Computed values

Within r2SCAN meta-GGA, orthorhombic Pt3AuB4 [C222, no. 21] is found to have an Au–neighbour distance averaged over the 4 closest atoms of 2.258 Å.